Computed values

r2SCAN meta-GGA run on Cd1 Ge1 Te4 Tl2 (I-42m, #121), under uniaxial strain of +2% in the [001] direction finished: energy relative to the unstrained cell = 1.809 meV/atom, uniaxial stress, positive in tension = 0.949 GPa
DFT-LDA run on hexagonal diamond silicon, under uniaxial strain of -1% in the [1-100] direction finished: energy relative to the unstrained cell = 1.085 meV/atom, uniaxial stress, positive in tension = -1.776 GPa